DFT results

PET-OMat-S (machine-learned potential) run on hexagonal InTa3Bi5 (P6/mmm, hexagonal) finished: bulk modulus = 34 GPa
r²SCAN run on orthorhombic Pd4AuCuSn2 (Pmmm, orthorhombic) finished: volume = 16.2 Å³/atom
r²SCAN run on orthorhombic Li2HgSnS2Se2 (Fmm2, orthorhombic) finished: bulk modulus = 37 GPa
revTPSS run on CoAsS (P2/m) (remark: doubtful: it includes the strain energy of another functional's geometry) finished: energy relative to the Pca21 structure = 133.4 meV/atom